r2SCAN molecular dynamics run on (111)-oriented Si slab terminated with one H per top atom and then given 2.6 Cl-for-H substitutions per nm², recoil ejection of SiCl from the surface, kick along the outward normal to the group SiCl as a whole, which has 3 Si-Si bonds to the surface and whose Si lies 2.08 Å below the highest atom, 1.15 nm² cell at 0 K (remark: this method missed its lab check on differences between elements' cohesive energies; the threshold for a recoil of one of its atoms alone could be quite different) finished: recoil energy threshold = 9.15 eV, recoil threshold in units of the frozen-atom removal energy = 1.46